Simulation summary

Crystal  Symmetry  Theory  E_form [eV/atom]
Mn5Co2  R-3m  DFT-r2SCAN  -0.13
SbSiTe3  R-3  DFT-r2SCAN  -0.15
V2Si4O11  P-1  r2SCAN+U  -2.86
WC-type HfS  P-6m2  DFT-r2SCAN  -1.71
CuGeON  Pmc21  DFT-r2SCAN  -0.63
Ba2UO5  C2/c  DFT-HSE06  -3.28
C15 YPt2  -  DFT-r2SCAN  -1.17
Hf5Sn3C  P63/mcm  DFT-r2SCAN  -0.61
LiMgGe  F-43m  DFT-r2SCAN  -0.21
Sc2Si2O7  P21/c  DFT-r2SCAN  -3.44
Y4As3  R-3m  r2SCAN+rVV10  -1.51
Bi2Sn3Se6  R-3m  r2SCAN+rVV10  -0.44
TiGe2O6  C2/c  r2SCANh  -2.29
Tl3AsSe3  R3m  r2SCAN+rVV10  -0.37
n = 2 Ruddlesden–Popper Sr3Ti2O7  -  DFT-PBEsol  -3.20
CuAl2AsSe2  I-4m2  DFT-HSE06  -0.73